First-principles data

| crystal | case | theory | remark | result |
|---|---|---|---|---|
| hydroxylated monoclinic HfO$_2$(001) surface (7.6 bridging OH/nm²) | surface O atom (bonded to H and 2 Hf, and to Ta of the adsorbate; 0.1 Å above the adsorbate-free surface's top heavy atom) beside the adsorbed product of the step O-H* + Ta(NtBu)(NEt2)3 → O-Ta(NtBu)(NEt2)2* + HNEt2, coverage 0.95 × 10¹⁴ cm⁻² | HSE06 ΔSCF on r²SCAN+rVV10 geometries | its lab check passed, but had no case like this; the product may have lower forms | O 1s binding energy (referenced to the vacuum level of the adsorbate-free surface, calibrated to one measured line) 537.30 eV; O 1s binding energy shift relative to the substrate peak 1.99 eV |
| OH-terminated amorphous Al$_2$O$_3$ (7.2 OH nm⁻²) | O atom (bonded to C and Si; accepting an H bond from N, accepting an H bond from O) of intact adsorbed (3-aminopropyl)triethoxysilane, coverage 0.45 × 10¹⁴ cm⁻² | PBEsol ΔSCF on r²SCAN+rVV10 geometries | its lab check passed, but had no case like this; one small patch, and a learned potential made the glass; the surface is metastable, as it has a lower form | O 1s binding energy (referenced to the vacuum level of the adsorbate-free surface, calibrated to one measured line) 537.74 eV; O 1s binding energy shift relative to the substrate peak 1.70 eV |
| hydroxylated α-cristobalite SiO$_2$(101) (single silanols, 4.9 OH/nm²) | surface O atom (bonded to Si, and to W of the adsorbate; 0.3 Å below the adsorbate-free surface's top heavy atom) beside the adsorbed product of the step O-WCl4* + NH3 → O-WCl3(NH2)* + HCl (earlier: WCl5 binds at O-H and loses Cl as HCl), coverage 0.61 × 10¹⁴ cm⁻² | r²SCAN ΔSCF on r²SCAN+rVV10 geometries | its lab check passed, but had no case like this; the product may have lower forms | O 1s binding energy (referenced to the vacuum level of the adsorbate-free surface, calibrated to one measured line) 537.31 eV; O 1s binding energy shift relative to the substrate peak -0.66 eV; O 1s initial-state shift vs. the substrate line 0.35 eV; final-state (screening) contribution to the O 1s binding energy shift from the substrate line -1.01 eV |
| hydroxylated monoclinic ZrO$_2$(-111) surface (4.5 bridging OH/nm²) | surface O atom (bonded to Zr, and to Ti of the adsorbate; accepting an H bond from O; 0.4 Å above the adsorbate-free surface's top heavy atom) beside the adsorbed product of the step O-H* + Ti(NMe2)4 → O-Ti(NMe2)3* + HNMe2, coverage 0.75 × 10¹⁴ cm⁻² | r²SCAN ΔSCF on r²SCAN+rVV10 geometries | its lab check passed, but had no case like this; the product may have lower forms | O 1s binding energy (referenced to the vacuum level of the adsorbate-free surface, calibrated to one measured line) 534.55 eV; O 1s binding energy shift relative to the substrate peak -0.12 eV; O 1s initial-state shift vs. the substrate line 0.01 eV; final-state (screening) contribution to the O 1s binding energy shift from the substrate line -0.13 eV |
| OH-terminated amorphous Ta$_2$O$_5$ (4.7 OH nm⁻²) | O atom (bonded to Mo, and to Ta of the surface) of intact adsorbed MoO2Cl2, coverage 0.79 × 10¹⁴ cm⁻² | HSE06 ΔSCF on r²SCAN+rVV10 geometries | its lab check passed, but had no case like this; one small patch, and a learned potential made the glass; the surface is metastable, as it has a lower form | O 1s binding energy (referenced to the vacuum level of the adsorbate-free surface, calibrated to one measured line) 535.72 eV; O 1s binding energy shift relative to the substrate peak 0.40 eV |
| pristine hexagonal La$_2$O$_3$(0001) | surface O atom (bonded to 3 La, and to Si of the adsorbate; 0.6 Å above the adsorbate-free surface's top heavy atom) beside intact adsorbed SiMe2(NMe2)2, coverage 0.83 × 10¹⁴ cm⁻² | HSE06 ΔSCF on r²SCAN+rVV10 geometries | its lab check passed, but had no case like this; a little less sure, as it converged slowly | O 1s binding energy (referenced to the vacuum level of the adsorbate-free surface, calibrated to one measured line) 534.44 eV |
| NH$_2$-terminated GaN(0001) with NH$_3$ replacing NH$_2$ on one in four of the top Ga atoms | O atom (in C2H3O2, which has no bond to the surface; bonded to C; accepting 2 H bonds from N; one of 2 alike) of reacted acetic acid (split into C2H3O2 (with no bond to the surface) and H (on N)), coverage 0.95 × 10¹⁴ cm⁻² | r²SCAN ΔSCF on r²SCAN+rVV10 geometries | its lab check passed, but had no case like this; the slab has an unscreened polarization field; the slab's own field lowers the top's lines by roughly 0.2 eV against the substrate's; other products may be lower | O 1s binding energy (referenced to the vacuum level of the adsorbate-free surface, calibrated to one measured line) 534.74 eV |
| hydroxylated anatase TiO$_2$(001) surface (4.7 terminal OH/nm²) | O atom (in C4H8O; bonded to C, and to Ti of the surface; accepting an H bond from O) of reacted butanal (turned into C4H9O2 (with OH from the slab, on Ti)), coverage 0.78 × 10¹⁴ cm⁻² | PBEsol ΔSCF on r²SCAN+rVV10 geometries | the real surface's full reconstruction is left out; other products may be lower | O 1s binding energy (referenced to the vacuum level of the adsorbate-free surface, calibrated to one measured line) 536.91 eV; O 1s binding energy shift relative to the substrate peak 1.22 eV |
| m-HfO$_2$(010) with TiN(001) top and bottom electrodes | O atom (bonded to 1 Mg at 1.92 Å, 1 Hf at 1.95 Å and 1 Ti at 1.96 Å; bonded to the added Mg; 2.0 Å into the monoclinic HfO2(010) from the electrode's outer plane) at Mg on Hf's site (3.2 Å into the monoclinic HfO2(010) from the electrode's outer plane) in a stack | r²SCAN ΔSCF | atoms' shifts narrowly missed their lab check; one small model of the interface; the stack has a lower, rebuilt form; the oxide's binding energies are probably too high | O 1s core-electron binding energy (CEBE) from the Fermi level, with one-line calibration to experiment 530.24 eV |
| hydroxylated (0001) slab of wurtzite ZnO (bridging OH: 5.6 nm⁻²) | O atom (bonded to C; accepting an H bond from O) of intact adsorbed acetylacetone (enol), coverage 0.92 × 10¹⁴ cm⁻² | r²SCAN ΔSCF on r²SCAN+rVV10 geometries | the slab has an unscreened polarization field; the slab's own field lowers the top's lines by roughly 0.2 eV against the substrate's; at best metastable, as a reacted form is lower; a bond of the surface opens | O 1s binding energy (referenced to the vacuum level of the adsorbate-free surface, calibrated to one measured line) 534.61 eV; O 1s binding energy shift relative to the substrate peak 1.34 eV; O 1s initial-state shift vs. the substrate line 0.55 eV |
| clean C54-TiSi$_2$(001) | O atom (in C6O5W; bonded to C; O-C 1.14 Å) of reacted W(CO)6 (split into C6O5W (on Si and Ti) and O (on Si and Ti)), coverage 0.64 × 10¹⁴ cm⁻² | PBEsol ΔSCF on r²SCAN+rVV10 geometries | its lab check passed, but had no case like this; the thin slab distorts; the surface is metastable, as it has a lower form; other products may be lower | E$_B$(O 1s) (E$_F$ = 0, calibrated to one experimental line) 533.26 eV |